MgRuB [Fddd] by r2SCAN meta-GGA (remark: −2.85 eV on another face) -> r2SCAN-calculated chlorine adsorption energy ΔE_Cl -1.99 eV
Cu3InO6(021) [Cmmm, orthorhombic] by r2SCAN meta-GGA -> r2SCAN-calculated chlorine adsorption energy ΔE_Cl 0.68 eV
Ti5CuSb3(10-10) [P63/mcm, hexagonal] by r2SCAN meta-GGA -> r2SCAN-calculated chlorine adsorption energy ΔE_Cl -2.502 eV
Y2Al3Si(111) [Pmm2, orthorhombic] by r2SCAN meta-GGA -> r2SCAN-calculated chlorine adsorption energy ΔE_Cl -2.274 eV
VMnCo4Si2(11-20) [R-3m, rhombohedral], slab: large by r2SCAN meta-GGA -> r2SCAN-calculated chlorine adsorption energy ΔE_Cl -1.98 eV, r2SCAN-calculated adsorption energy E_ads for OH -1.15 eV, r²SCAN adsorption energy difference ΔE_Cl − ΔE_OH -0.825 eV
FeCo4Al3(110) [P4/mmm, tetragonal] by r2SCAN meta-GGA -> r2SCAN-calculated chlorine adsorption energy ΔE_Cl -1.555 eV
GdCoAl5(001) [P4/mmm, tetragonal] by r2SCAN meta-GGA -> r2SCAN-calculated chlorine adsorption energy ΔE_Cl -2.188 eV
ZrCu2P2(10-11) [P-3m1, trigonal], slab: large by r2SCAN meta-GGA -> r2SCAN-calculated chlorine adsorption energy ΔE_Cl -1.21 eV